Relaxed structures from a DFT study of the gas-phase ligand exchange SiHCl2CH2CH3 + Zn(C2H5)2 → SiHCl(CH2CH3)2 + Zn(C2H5)Cl

They can include metastable forms and fragments. Learned potentials proposed many of the starting structures.

A free molecule (4 C, 1 Cl, 11 H and 1 Si atoms, singlet), relaxed in ωB97X-D3(BJ):
17
pbc="F F F"
C -0.059 -1.783 -1.639
H -0.895 -1.109 -1.887
H 0.835 -1.405 -2.16
H -0.298 -2.772 -2.061
C 0.174 -1.855 -0.125
H 0.975 -2.576 0.11
H -0.73 -2.225 0.391
Si 0.628 -0.221 0.647
H 0.875 -0.378 2.104
Cl 2.419 0.414 -0.181
C -0.645 1.106 0.344
H -0.771 1.221 -0.746
H -1.61 0.727 0.728
C -0.296 2.451 0.991
H 0.654 2.844 0.596
H -1.074 3.208 0.804
H -0.182 2.354 2.083

The products' complex (6 C, 2 Cl, 16 H, 1 Si and 1 Zn atoms, singlet), relaxed in ωB97X-D3(BJ):
26
pbc="F F F"
C -2.745 -2.212 1.729
H -3.668 -2.094 1.138
H -2.083 -2.895 1.173
H -3.015 -2.709 2.674
C -2.06 -0.864 1.98
H -2.717 -0.194 2.565
H -1.139 -0.99 2.571
Si -1.609 0.052 0.432
H -2.778 0.203 -0.474
Cl -0.314 -1.171 -0.696
Cl 1.733 -0.485 2.292
Zn 2.204 -0.644 0.208
C 3.145 -0.725 -1.499
H 3.056 -1.766 -1.859
H 4.221 -0.563 -1.315
C 2.636 0.245 -2.573
H 1.562 0.104 -2.777
H 2.774 1.298 -2.273
H 3.169 0.112 -3.53
C -0.775 1.689 0.716
H -0.036 1.565 1.523
H -1.559 2.36 1.113
C -0.129 2.302 -0.531
H 0.696 1.676 -0.908
H 0.285 3.301 -0.321
H -0.851 2.405 -1.357
